Within MN12-SX, orthorhombic Cu2SiS2Se (Imm2) is found to have a computed smallest direct gap of 1.460 eV. monoclinic Ca2ZrSnN4 (P2/m) (under an applied pressure of 4 GPa) was studied in HSE06 hybrid DFT, where its computed smallest direct gap equals 2.239 eV. Within GW (G₀W₀@r2SCAN), tetragonal YBiO2I2 (P4mm) (biaxially strained by +3% in the (001) plane) is found to have a computed smallest direct gap of 3.318 eV. monoclinic BF2 (P21/c) (under an applied pressure of 1 GPa) was studied in r2SCAN+D4, where its computed smallest direct gap equals 5.589 eV.